Computed values

scattering in proportion to the density of states in r²SCAN with spin-orbit coupling run on HfS₂ [R3̄m, no. 166], temperature: 600, doping: 21 finished: n-type Seebeck coefficient S (n = 10²¹ cm⁻³, T = 600 K, τ⁻¹ ∝ DOS) = -51 μV/K, p-type Seebeck coefficient S (p = 10²¹ cm⁻³, T = 600 K, τ⁻¹ ∝ DOS) = 77 μV/K
Boltzmann transport with scattering in proportion to the density of states (r²SCAN's bands fitted to HSE06's, with spin-orbit coupling) run on MgLi₂H₄ [Fd3̄m, no. 227], temperature: 600, bands: hse06, doping: 21 finished: n-type Seebeck coefficient S (n = 10²¹ cm⁻³, T = 600 K, τ⁻¹ ∝ DOS) = -95 μV/K, p-type Seebeck coefficient S (p = 10²¹ cm⁻³, T = 600 K, τ⁻¹ ∝ DOS) = 230 μV/K
scattering in proportion to the density of states in r²SCAN with spin-orbit coupling run on KSe [P6₃/mmc, no. 194], temperature: 600, doping: 21 finished: n-type Seebeck coefficient S (n = 10²¹ cm⁻³, T = 600 K, τ⁻¹ ∝ DOS) = -13 μV/K, p-type Seebeck coefficient S (p = 10²¹ cm⁻³, T = 600 K, τ⁻¹ ∝ DOS) = 13 μV/K
Boltzmann transport with scattering in proportion to the density of states (r²SCAN's bands fitted to HSE06's, with spin-orbit coupling) run on NaCuH2 [I-42d], temperature: 600, bands: hse06, doping: 21 finished: n-type Seebeck coefficient S (n = 10²¹ cm⁻³, T = 600 K, τ⁻¹ ∝ DOS) = -54 μV/K, p-type Seebeck coefficient S (p = 10²¹ cm⁻³, T = 600 K, τ⁻¹ ∝ DOS) = 28 μV/K
Boltzmann transport with scattering in proportion to the density of states (r²SCAN's bands fitted to HSE06's, with spin-orbit coupling) run on Li3NbS4 [P-43m], temperature: 600, bands: hse06, doping: 21 finished: n-type Seebeck coefficient S (n = 10²¹ cm⁻³, T = 600 K, τ⁻¹ ∝ DOS) = -141 μV/K, p-type Seebeck coefficient S (p = 10²¹ cm⁻³, T = 600 K, τ⁻¹ ∝ DOS) = 150 μV/K
scattering in proportion to the density of states in r²SCAN with spin-orbit coupling run on Li3TlTiSe4 [P-43m], temperature: 600, doping: 21 finished: n-type Seebeck coefficient S (n = 10²¹ cm⁻³, T = 600 K, τ⁻¹ ∝ DOS) = -91 μV/K, p-type Seebeck coefficient S (p = 10²¹ cm⁻³, T = 600 K, τ⁻¹ ∝ DOS) = 130 μV/K
scattering in proportion to the density of states in r²SCAN with spin-orbit coupling run on TaTl₃Se₄ [I4̄3m, no. 217], temperature: 600, doping: 21 finished: n-type Seebeck coefficient S (n = 10²¹ cm⁻³, T = 600 K, τ⁻¹ ∝ DOS) = -65 μV/K, p-type Seebeck coefficient S (p = 10²¹ cm⁻³, T = 600 K, τ⁻¹ ∝ DOS) = 108 μV/K
scattering in proportion to the density of states in r²SCAN with spin-orbit coupling run on PdO₂ [Pnnm, no. 58], temperature: 600, doping: 21 finished: n-type Seebeck coefficient S (n = 10²¹ cm⁻³, T = 600 K, τ⁻¹ ∝ DOS) = -165 μV/K, p-type Seebeck coefficient S (p = 10²¹ cm⁻³, T = 600 K, τ⁻¹ ∝ DOS) = 113 μV/K
Boltzmann transport with scattering in proportion to the density of states (r²SCAN's bands fitted to HSE06's, with spin-orbit coupling) run on NbYBa₂O₆ [Fm3̄m, no. 225], temperature: 600, bands: hse06, doping: 21 finished: n-type Seebeck coefficient S (n = 10²¹ cm⁻³, T = 600 K, τ⁻¹ ∝ DOS) = -130 μV/K, p-type Seebeck coefficient S (p = 10²¹ cm⁻³, T = 600 K, τ⁻¹ ∝ DOS) = 203 μV/K
scattering in proportion to the density of states in r²SCAN with spin-orbit coupling run on PtPbF₆ [R3̄m, no. 166], temperature: 600, doping: 21 finished: n-type Seebeck coefficient S (n = 10²¹ cm⁻³, T = 600 K, τ⁻¹ ∝ DOS) = -15 μV/K, p-type Seebeck coefficient S (p = 10²¹ cm⁻³, T = 600 K, τ⁻¹ ∝ DOS) = 173 μV/K
scattering in proportion to the density of states in r²SCAN with spin-orbit coupling run on PdCl₂ [C2/c, no. 15], temperature: 600, doping: 21 finished: n-type Seebeck coefficient S (n = 10²¹ cm⁻³, T = 600 K, τ⁻¹ ∝ DOS) = -62 μV/K, p-type Seebeck coefficient S (p = 10²¹ cm⁻³, T = 600 K, τ⁻¹ ∝ DOS) = 118 μV/K
scattering in proportion to the density of states in r²SCAN with spin-orbit coupling run on MgThH₆ [R3̄m, no. 166], temperature: 600, doping: 21 finished: n-type Seebeck coefficient S (n = 10²¹ cm⁻³, T = 600 K, τ⁻¹ ∝ DOS) = -76 μV/K, p-type Seebeck coefficient S (p = 10²¹ cm⁻³, T = 600 K, τ⁻¹ ∝ DOS) = 169 μV/K
scattering in proportion to the density of states in r²SCAN with spin-orbit coupling run on ScOCl [R3̄m, no. 166], temperature: 600, doping: 21 finished: n-type Seebeck coefficient S (n = 10²¹ cm⁻³, T = 600 K, τ⁻¹ ∝ DOS) = -111 μV/K, p-type Seebeck coefficient S (p = 10²¹ cm⁻³, T = 600 K, τ⁻¹ ∝ DOS) = 107 μV/K
Boltzmann transport with scattering in proportion to the density of states (r²SCAN's bands fitted to HSE06's, with spin-orbit coupling) run on NbCsN₂ [Fd3̄m, no. 227], temperature: 600, bands: hse06, doping: 21 finished: n-type Seebeck coefficient S (n = 10²¹ cm⁻³, T = 600 K, τ⁻¹ ∝ DOS) = 2 μV/K, p-type Seebeck coefficient S (p = 10²¹ cm⁻³, T = 600 K, τ⁻¹ ∝ DOS) = 92 μV/K